| Formula | Space group | expt. | Functional | Result |
|---|---|---|---|---|
| cubic pyrochlore Ca₂Ta₂O₇ | - | - | r2SCAN | D_calc 6.48 g/cc; energy relative to competing phases 14 meV atom⁻¹; cohesive energy E_c 6.92 eV per atom |
| monoclinic BaBiO₃ | C2/m, no. 12 | BaBiO3 (orthorhombic): density 7.88 g/cm³ | r2SCAN | D_calc 7.90 g/cc; energy relative to competing phases -21 meV atom⁻¹; cohesive energy E_c 4.56 eV per atom |
| monoclinic Hf₃ZrN | P2/m, no. 10 | - | r2SCAN+rVV10 | D_calc 11.53 g/cc; energy relative to competing phases 8 meV atom⁻¹; cohesive energy E_c 7.04 eV per atom; N(E_F) 0.49 per eV per atom |
| tetragonal Ag₂GaAlS₄ | I4̄, no. 82 | - | r2SCAN+rVV10 | D_calc 4.34 g/cc; energy relative to competing phases 1 meV atom⁻¹; cohesive energy E_c 3.94 eV per atom |
| triclinic K₂SnTe₃ | P1̄, no. 2 | - | r2SCAN+rVV10 | D_calc 4.26 g/cc; energy relative to competing phases 39 meV atom⁻¹; cohesive energy E_c 2.94 eV per atom |
| orthorhombic Sr₃Sb₂O | Cmcm, no. 63 | - | r2SCAN+rVV10 | D_calc 4.94 g/cc; energy relative to competing phases 75 meV atom⁻¹; cohesive energy E_c 4.10 eV per atom; N(E_F) 0.15 per eV per atom |
| La8Ge5Bi | I-4 | - | r2SCAN | D_calc 6.56 g/cc; energy relative to competing phases 11 meV atom⁻¹; cohesive energy E_c 4.79 eV per atom; N(E_F) 0.62 per eV per atom |
| ZrNiAl-type HoPdAl | - | - | r2SCAN | D_calc 8.48 g/cc; energy relative to competing phases 14 meV atom⁻¹; N(E_F) 0.62 per eV per atom |